Task: estimate the PBEsol ΔSCF on r2SCAN+rVV10 geometries result for a surface Si atom (bonded to 3 Co and 3 Si, and to O of the adsorbate; 0.1 Å below the adsorbate-free surface's top heavy atom) beside intact adsorbed H2O on bare CoSi2(111) slab whose topmost trilayer is Si–Co–Si (surface coverage 0.91 nm⁻²) (remark: its lab check passed, but had no case like this).
Answer: binding energy E_b of the silicon 2p3/2 level with respect to the Fermi energy after calibration to one experimental line 99.72 eV and Si 2p3/2 core-level shift with respect to the substrate line 0.15 eV

Task: estimate the RPBE ΔSCF on r2SCAN+rVV10 geometries result for a Si atom (in C6H18N3Si; bonded to 3 N, and to Si of the surface) of reacted SiH(NMe2)3 (split into C6H18N3Si (on Si) and H (on Ni)) on bare, unpassivated NiSi(010) (space group No. 62, Pnma setting, b shortest) (surface coverage 0.89 nm⁻²) (remark: its lab check passed, but had no case like this; the thin slab distorts; the surface is metastable, as it has a lower form; other products may be lower).
Answer: binding energy E_b of the silicon 2p3/2 level with respect to the Fermi energy after calibration to one experimental line 101.42 eV and Si 2p3/2 core-level shift with respect to the substrate line 1.74 eV

Q: What does PBEsol ΔSCF on r2SCAN+rVV10 geometries give for a Si atom (bonded to 3 H and N) of intact adsorbed SiH3(NiPr2) on bare Si(100), with buckled dimers (p(2×2)) (coverage 0.85 per nm²) (remark: its lab check passed, but had no case like this; at best metastable, as a reacted form is lower)?
A: The Si 2p3/2 BE (vs. E_vac of the adsorbate-free surface, one-point calibration to experiment) is 106.25 eV and the Si 2p3/2 core-level shift with respect to the substrate line is 1.91 eV.

Q: What does PBEsol ΔSCF on r2SCAN+rVV10 geometries give for a Si atom (in ClH2Si; bonded to 2 H and Cl, and to O of the surface) of the adsorbed product of the step O-H* + SiH2Cl2 → O-SiH2Cl* + HCl on hydroxylated wurtzite ZnO(0001) (5.6 bridging OH/nm²) (surface coverage 0.92 nm⁻²) (remark: its lab check passed, but had no case like this; the slab has an unscreened polarization field; the slab's own field lowers the top's lines by roughly 0.2 eV against the substrate's; the product may have lower forms)?
A: The Si 2p3/2 BE (vs. E_vac of the adsorbate-free surface, one-point calibration to experiment) is 105.25 eV.

Q: What does r2SCAN ΔSCF on r2SCAN+rVV10 geometries give for a Si atom (in C4H10O2Si; bonded to 2 O, and to 2 O of the surface) of the adsorbed product of the step O-H* + O-Si(OEt)3* → (O)2Si(OEt)2* + EtOH (earlier: Si(OEt)4 binds at O-H and loses OEt as EtOH) on amorphous SiO2 surface with OH at an areal density of 4.1 nm⁻² (surface coverage 0.69 nm⁻²) (remark: its lab check passed, but had no case like this; one small patch, and a learned potential made the glass; the surface is metastable, as it has a lower form; the product may have lower forms)?
A: The Si 2p3/2 BE (vs. E_vac of the adsorbate-free surface, one-point calibration to experiment) is 108.60 eV, the Si 2p3/2 core-level shift with respect to the substrate line is -0.26 eV, the Si 2p3/2 XPS shift due to initial-state effects, measured from the substrate's own peak is -0.39 eV and the final-state term of ΔE_B(Si 2p3/2) relative to the substrate peak is 0.13 eV.

Q: What does r2SCAN ΔSCF on r2SCAN+rVV10 geometries give for a Si atom (in C3H9Si; bonded to 3 C, and to N of the surface) of reacted SiMe4 (split into C3H9Si (on Al and N) and CH3 (on Al)) on bare AlN(10-10) surface (surface coverage 1.08 nm⁻²) (remark: its lab check passed, but had no case like this; other products may be lower)?
A: The Si 2p3/2 BE (vs. E_vac of the adsorbate-free surface, one-point calibration to experiment) is 105.85 eV.

Q: What does PBEsol ΔSCF on r2SCAN+rVV10 geometries give for a surface Si atom (bonded to 4 N; 3.6 Å below the adsorbate-free surface's top heavy atom) beside intact adsorbed Zr(NMe2)4 on Si3N4 (amorphous, 4.3 NH2 + 4.3 NH per nm²) (surface coverage 0.86 nm⁻²) (remark: its lab check passed, but had no case like this; one small patch, and a learned potential made the glass; the surface is metastable, as it has a lower form; partly dissociated, with a bond stretched by over 18%; a bond of the surface opens)?
A: The Si 2p3/2 BE (vs. E_vac of the adsorbate-free surface, one-point calibration to experiment) is 105.18 eV and the Si 2p3/2 core-level shift with respect to the substrate line is 0.07 eV.

Q: What does HSE06 ΔSCF on r2SCAN+rVV10 geometries give for a Si atom (in Cl5Si2; bonded to 2 Cl and Si, and to O of the surface) of reacted Si2Cl6 (split into Cl5Si2 (on Hf and O) and Cl (on Hf)) on OH-terminated m-HfO2(-111) (terminal OH: 2.3 nm⁻², bridging OH: 2.3 nm⁻²) (surface coverage 0.76 nm⁻²) (remark: its lab check passed, but had no case like this; other products may be lower)?
A: The Si 2p3/2 BE (vs. E_vac of the adsorbate-free surface, one-point calibration to experiment) is 107.23 eV.

Q: What does r2SCAN ΔSCF on r2SCAN+rVV10 geometries give for a Si atom (in Br3Si; bonded to 3 Br, and to Ni of the surface) of reacted SiBr4 (split into Br3Si (on Al and Ni) and Br (on Al and Ni)) on bare NiAl(110) surface (surface coverage 1.08 nm⁻²) (remark: its lab check passed, but had no case like this; other products may be lower)?
A: The binding energy E_b of the silicon 2p3/2 level with respect to the Fermi energy after calibration to one experimental line is 101.36 eV.

Q: What does r2SCAN ΔSCF on r2SCAN+rVV10 geometries give for a surface Si atom (bonded to H and 2 Si, and to C of the adsorbate; 0.1 Å below the adsorbate-free surface's top heavy atom) beside reacted InMe3 (split into CH3In (on Ge) and 2 × CH3 (on Si)) on Si0.5Ge0.5(100)(2×1) surface with one hydrogen atom bonded to each end of every dimer (surface coverage 0.82 nm⁻²) (remark: its lab check passed, but had no case like this; one random arrangement of the alloy; other products may be lower)?
A: The Si 2p3/2 BE (vs. E_vac of the adsorbate-free surface, one-point calibration to experiment) is 104.27 eV, the Si 2p3/2 core-level shift with respect to the substrate line is 0.32 eV, the Si 2p3/2 XPS shift due to initial-state effects, measured from the substrate's own peak is -0.17 eV and the final-state term of ΔE_B(Si 2p3/2) relative to the substrate peak is 0.49 eV.

Q: What does HSE06 ΔSCF on r2SCAN+rVV10 geometries give for a Si atom (in Cl2HSi; bonded to H and 2 Cl, and to O of the surface) of reacted SiHCl3 (split into Cl2HSi (on Al and O) and Cl (on Al)) on bare α-Al2O3(0001) (coverage 0.73 per nm²) (remark: its lab check passed, but had no case like this; other products may be lower)?
A: The Si 2p3/2 BE (vs. E_vac of the adsorbate-free surface, one-point calibration to experiment) is 108.56 eV.

Q: What does PBEsol ΔSCF on r2SCAN+rVV10 geometries give for a Si atom (bonded to 3 H and N) of gaseous (diisopropylamino)silane (SiH3(NiPr2)) (molecule in isolation)?
A: The Si 2p3/2 photoelectron peak position on a vacuum-referenced binding-energy scale calibrated with one experimental line is 106.38 eV and the Si 2p3/2 XPS peak shift in binding energy, referenced to Si with 4 bonded H neighbours in SiH4 vapour is -0.72 eV.

Q: What does r2SCAN ΔSCF on r2SCAN+rVV10 geometries give for a Si atom (in SiH; bonded to H, and to 3 Ru of the surface) of the adsorbed product of the step SiH3(NiPr2) → SiH3* + NiPr2* on bare Ru(0001) slab (surface coverage 0.99 nm⁻²) (remark: its lab check passed, but had no case like this; the product may have lower forms)?
A: The binding energy E_b of the silicon 2p3/2 level with respect to the Fermi energy after calibration to one experimental line is 99.79 eV.

Task: estimate the PBEsol ΔSCF on r2SCAN+rVV10 geometries result for a Si atom (in C6H15O3Si; bonded to 3 O, and to O of the surface) of the adsorbed product of the step O-H* + Si(OEt)4 → O-Si(OEt)3* + EtOH on amorphous InGaZnO4 surface with OH at an areal density of 6.9 nm⁻² (surface coverage 0.86 nm⁻²) (remark: its lab check passed, but had no case like this; one small patch, and a learned potential made the glass; the surface is metastable, as it has a lower form; the product may have lower forms).
Answer: Si 2p3/2 BE (vs. E_vac of the adsorbate-free surface, one-point calibration to experiment) 106.63 eV

Task: estimate the r2SCAN ΔSCF on r2SCAN+rVV10 geometries result for a surface Si atom (bonded to 2 Si and 3 Ti, and to O of the adsorbate; 0.1 Å below the adsorbate-free surface's top heavy atom) beside reacted H2O2 (split into OH (on Ti) and OH (on Si and Ti)) on bare C54-phase TiSi2(001) (surface coverage 0.64 nm⁻²) (remark: its lab check passed, but had no case like this; the thin slab distorts; the surface is metastable, as it has a lower form; other products may be lower).
Answer: binding energy E_b of the silicon 2p3/2 level with respect to the Fermi energy after calibration to one experimental line 99.98 eV, Si 2p3/2 core-level shift with respect to the substrate line 1.01 eV, Si 2p3/2 XPS shift due to initial-state effects, measured from the substrate's own peak 0.93 eV and final-state term of ΔE_B(Si 2p3/2) relative to the substrate peak 0.08 eV

Task: estimate the RPBE ΔSCF on r2SCAN+rVV10 geometries result for a Si atom (in SiH; bonded to H, and to 2 Ru of the surface) of reacted SiH2I2 (split into SiH (on Ru), H (on Ru), I (on Ru) and I (on Al and Ru)) on bare RuAl(110) surface (surface coverage 1.00 nm⁻²) (remark: its lab check passed, but had no case like this; other products may be lower).
Answer: binding energy E_b of the silicon 2p3/2 level with respect to the Fermi energy after calibration to one experimental line 99.35 eV

Q: What does RPBE ΔSCF on r2SCAN+rVV10 geometries give for a Si atom (in SiH2; bonded to 2 H, and to 3 W of the surface) of the adsorbed product of the step SiH4 → SiH3* + H* on bare W(110) slab (surface coverage 0.88 nm⁻²) (remark: its lab check passed, but had no case like this; the product may have lower forms)?
A: The binding energy E_b of the silicon 2p3/2 level with respect to the Fermi energy after calibration to one experimental line is 99.72 eV.